Simulation summary

| Formula | Symmetry | System | Theory | Remark | Result |
|---|---|---|---|---|---|
| gaseous Sr(O2CH)2 | - | name: bis(formato)strontium | ωB97X-D3(BJ) | - | Hirshfeld charge on Sr 0.99 e; Hirshfeld charge on each formato ligand -0.50 e |
| hexagonal layered ZnO with the atomic layers fixed flat | - | +2% biaxial strain relative to the wurtzite phase's (0001) plane | r2SCAN | not checked against measurements | total energy difference with respect to the wurtzite-phase film 154.7 meV per formula unit |
| a free-standing (211) film of 3 cation layers cut from antipolar orthorhombic (Pbca) Hf0.5Zr0.5O2 | - | indexed on a 10.0 × 5.2 × 5.1 Å cell, Hf and Zr in alternate planes, bare | r²SCAN+rVV10 | the same calculation in HSE06 missed its lab check; the k-mesh can miss a band edge | ionization energy from the bulk VBM averaged over both surfaces 7.49 eV |
| clean Cu(111) surface | - | reaction Ta(NMe2)5 → Ta(NMe2)4* + NMe2* (Ta(NMe2)5 = pentakis(dimethylamido)tantalum), 0.88 nm² periodic slab, gas held at 10 Pa | transition-state theory on rev-vdW-DF2//r²SCAN+rVV10 | this method missed its lab check on sticking probabilities; crowded by its periodic images; the product can fall back, so it assumes a further step that takes 1 s; with estimated vibrations | log10 of the net turnover frequency in s⁻¹ at 150 °C, neglecting competing reactions -10.2; log10 of the net turnover frequency in s⁻¹ at 250 °C, neglecting competing reactions -11.2; log10 of the net turnover frequency in s⁻¹ at 350 °C, neglecting competing reactions -11.8; log10 of the net turnover frequency in s⁻¹ at 450 °C, neglecting competing reactions -12.2 |
| gas-phase silylation TS for RuCl2(CO)3 + SiH4 → Ru(SiH3)Cl(CO)3 + HCl | - | reaction path with 2S+1 = 1 | ωB97X-D3(BJ) | - | interatomic distance R(Ru-Cl) of the cleaving bond 2.45 Å; bond order (Mayer) of the Ru–Cl bond undergoing cleavage 0.63; interatomic distance R(H-Si) of the cleaving bond 1.91 Å; bond order (Mayer) of the H–Si bond undergoing cleavage 0.24; length of the developing ruthenium–silicon bond 2.50 Å; MBO of the forming Ru–Si bond 0.65 |
| Al4Ca | I4/mmm | Al_Ca-V_Ca pair | r2SCAN | not checked against measurements; a lower path may exist | in-plane migration volume ΔV_m (basal plane) 15.0 Å^3; Vineyard attempt frequency in the basal plane 0.25 THz; magnitude of the imaginary frequency at the saddle point for basal-plane migration 2.5 THz |
| zinc-blende SiGe | - | V_Si-H_i complex, an ordered alloy, charge -1, spin 1, about C3v symmetry, nucleus: Si with 4 Ge at 2.40 Å, 6.14 Å from the atom with the most spin, mean of 3 alike | HSE06 | - | atomic spin population (Voronoi partitioning) 0.011 electrons; s-orbital spin population in the atom's PAW sphere 0.001 electrons; p-orbital spin population in the atom's PAW sphere 0.004 electrons |
| NiCl2 in its bulk form | R-3m | etch reaction NiCl2(s) + C2H6(g) → NiCl(C2H5)(g) + HCl(g) | HSE06-D3(BJ)//r²SCAN+rVV10 | only r2SCAN+rVV10 has a lab check's verdict; another spin state is close in energy | overall reaction energy per removed atom 4.46 eV |
| CdTe | F-43m | under uniaxial tension along [110], all other stress components relaxed | PBEsol | - | true stress at 15% elongation 4.45 GPa; true stress at 17.5% elongation 4.79 GPa; true stress at 20% elongation 4.93 GPa; true stress at 21.4% elongation 4.92 GPa; true stress at 22.5% elongation 4.90 GPa; true stress at 23.8% elongation 4.83 GPa |
| isolated Tc⁰–Pb⁰ atom pair | - | lowest state found, positive when the dipole vector (− to +) points toward Pb | scalar-relativistic r²SCAN | - | net electric dipole at a pair distance of 1.5 Å -0.58 D; net electric dipole at a pair distance of 1.6 Å 0.13 D; net electric dipole at a pair distance of 1.8 Å -0.05 D; net electric dipole at a pair distance of 2 Å -1.45 D; net electric dipole at a pair distance of 2.2 Å -1.47 D; net electric dipole at a pair distance of 2.4 Å -1.42 D |
| reaction (Cp)* → CHCHCHCHCH* on Ni/Si-terminated NiSi(111) | - | - | RPBE//rev-vdW-DF2 | - | E_TS − E_IS, with the adsorbed reactant as initial state 1.68 eV |
| OH-terminated α-Al2O3(0001) with 15.3 bridging OH nm⁻² | - | band of the rock of CH3 bonded to C (the higher in wavenumber of 2 such; 3 modes per cell) at the reacting site after the step O-H* + Hf(MeCp)2Me(OMe) → O-Hf(MeCp)2(OMe)* + CH4, 1.4 nm² supercell | PBEsol | such values missed their lab check in r2SCAN+rVV10; the product may have lower forms | harmonic vibrational frequency (intensity-weighted average) 1002 1/cm |
| ZrSi | Cmcm | V_Si defect | RPBE + transition-state theory with r²SCAN vibrations | the same calculation in r2SCAN missed its lab check on diffusion in compounds | lg D of the migrating defect in the [100] direction (a axis), D in cm² s⁻¹, 300 °C -32.2 |
| gaseous Al(SiH3)3 | - | name: tris(silyl)aluminium | binary-encounter-Bethe (BEB) theory on Hartree-Fock orbitals with an ωB97M-V threshold | not checked against measurements | total ionisation cross section σ_ion for 70 eV electrons 16.9 Å²; total ionisation cross section σ_ion for 100 eV electrons 15.5 Å²; total ionisation cross section σ_ion for 200 eV electrons 11.2 Å²; total ionisation cross section σ_ion for 500 eV electrons 6.08 Å²; total ionisation cross section σ_ion for 1000 eV electrons 3.57 Å² |
| an isolated pair of neutral Sr and Re atoms | - | lowest electronic state found, classical scattering by the repulsive part of the potential, Sr striking Re at rest, by laboratory energy | scalar-relativistic r²SCAN | not checked against measurements | nuclear stopping cross section per target atom at a projectile energy of 147 eV 318 eV Å²; nuclear stopping cross section per target atom at a projectile energy of 441 eV 625 eV Å²; nuclear stopping cross section per target atom at a projectile energy of 1471 eV 1190 eV Å²; nuclear stopping cross section per target atom at a projectile energy of 4412 eV 1980 eV Å² |
| gaseous Ga(NCO) | - | name: (isocyanato)gallium | CCSD(T)//ωB97X-D3(BJ) | not checked against measurements | first vertical ionization energy 10.46 eV; adiabatic ionisation potential (AIP) 9.87 eV; vertical electron affinity EA_v 0.23 eV; adiabatic electron affinity (EA_a) 0.35 eV; vertical photodetachment energy of the anion 0.46 eV |
| clean W(110) surface | - | reaction [C5H4N]* + HfI4 → I* + [C5H4N]HfI3* at a full inhibitor layer of pyridine (bound by pyridine → C5H4N* + ½ H2; 4.7 per nm²), 1.48 nm² surface unit cell | r²SCAN+rVV10 | not checked against measurements; from a constrained structure, not a true saddle | transition-state energy relative to the separated reactants 0.96 eV; activation barrier relative to the adsorbed state 1.44 eV |
| HfO2 | Pca21 | interstitial H, in its lowest form at each charge | r2SCAN | not checked against measurements | (+/-) thermodynamic transition level above the valence band edge 3.23 eV; rate of change with pressure of E_T − E_V for the (+1/-1) level 5 meV/GPa; linear pressure coefficient of E_CBM − ε(+1/-1) 6 meV/GPa |
| gaseous Mo(NtBu)H⁻ | - | triplet, anion of: (tert-butylimido)hydridomolybdenum | r²SCAN-D4//ωB97X-D3(BJ) | the singlet is spin-contaminated, so the true gap is probably about twice this; a ground state's spin is unsure | E_el(S = 0) − E_el(S = 1) 0.13 eV |
| Si | - | Ca_i defect, charge +1, spin 1/2, about C3v symmetry, nucleus: Ca with 10 Si at 2.55 to 2.83 Å, part of the defect and with the most spin | r²SCAN on HSE06 geometries | probably depends on the cell's size; the isotropic part lacks core polarization | isotropic ⁴³Ca hyperfine coupling a -0.62 MHz; axial ⁴³Ca hyperfine coupling b (A∥ = a + 2b) -0.40 MHz |
| the gas-phase dissociative electron attachment e⁻ + CF2Cl → CFCl + F⁻ | - | - | PBE0-D3(BJ)//ωB97X-D3(BJ) | not checked against measurements | thermochemical threshold at 0 K 0.95 eV |
| initially bare α-MoO3(010), after replacing 1.5 O per nm² by 2 F each | - | 1.29 nm² cell | RPBE//r²SCAN+rVV10 | the slab may be too thin | change in the vacuum level from the unmodified surface, with potentials aligned deep in the slab -0.08 eV |
| CH2C(O)O* + O* → CHC(O)O* + OH* on Rh(211) | - | - | harmonic transition-state theory on RPBE//rev-vdW-DF2 | - | common logarithm of the rate constant of the forward reaction in s⁻¹ per site, at 200 °C and unit coverages -3.6; common logarithm of the rate constant of the forward reaction in s⁻¹ per site, at 300 °C and unit coverages -0.8; common logarithm of the rate constant of the forward reaction in s⁻¹ per site, at 400 °C and unit coverages 1.2; log10 of the reverse rate coefficient in s⁻¹ per surface site at 300 °C, for unit coverages of the reacting species -0.6 |
| amorphous Si3N4 with 4.3 NH2 and 4.3 NH per nm² | - | reaction N-H* + HfI4 → N-HfI3* + HI at a full inhibitor layer of acetylacetone (enol) (bound by Hacac + NH2* → C5H7O2* + NH3; 3.4 per nm²), 1.16 nm² cell, gas at 10 Pa | transition-state theory on rev-vdW-DF2//r²SCAN+rVV10 | not checked against measurements; from a constrained structure, not a true saddle; its edge-sharing tetrahedra may be unusually reactive; one patch of a glass that a learned potential made; other bonds change too; the slab has a lower form; with estimated vibrations | log10 of the forward rate constant from the adsorbed state (s⁻¹) at 250 °C -41.2 |